Formula  System  Theory  Remark  Result
pristine TiN(100)  TiBr4 adsorbed on a full inhibitor layer of aniline (bound by aniline → C6H6N* + ½ H2; 4.5 per nm²), 1.78 nm² of surface per supercell  transition-state theory on optB88-vdW//r2SCAN+rVV10  not checked against measurements; with estimated vibrations  lg(k_des/s⁻¹), molecular desorption, T = 250 °C 12.7
bare W(110) slab  reaction C6H5S* + H2O → PhSH + OH* at a full inhibitor layer of benzenethiol (bound by PhSH → C6H5S* + ½ H2; 2.0 per nm²), lateral cell area 1.48 nm², under 10 Pa of gas  transition-state theory on r2SCAN+rVV10  this method missed its lab check on layers' densities and losses  Arrhenius Ea of the reaction from the adsorbed state at 250 °C 0.92 eV; log10(A / s⁻¹) for the reaction from the adsorbed state at 250 °C 11.3; log10(k/s⁻¹) from the adsorbed state at 250 °C 2.4; log10 of the reverse rate constant in s⁻¹ at 250 °C 11.7; −kB d ln k_des/d(1/T) of the gaseous product at 250 °C 3.13 eV; log10 of the prefactor of desorption of the gaseous product in s⁻¹ at 250 °C 19.8